DFT results

PBEsol on HSE06 geometries run on baddeleyite (zirconium oxide), complex of a vacant O site and a vacant Zr site (VO–VZr), charge -1, spin 1/2, on the O site with 3 Zr at a mean 2.09 Å, about C1 symmetry, nucleus: Zr with 7 O at 2.06 to 2.26 Å, 2.22 Å from the atom with the most spin (remark: this charge is never the stable one) finished: quadrupolar coupling constant of ⁹¹Zr = -25.6 MHz, Voronoi spin population of the atom = -0.013 electrons
PBEsol on HSE06 geometries run on ordered Hf0.5Zr0.5O2 (Pc, no. 7), vacant Hf site (VHf), polar orthorhombic phase, Hf and Zr in alternate (001) planes, charge -1, spin 1/2, about C1 symmetry, nucleus: Zr with 7 O at 2.05 to 2.33 Å, 4.18 Å from the atom with the most spin (remark: the state is in doubt) finished: quadrupolar coupling constant of ⁹¹Zr = -25.2 MHz, Voronoi spin population of the atom = 0.000 electrons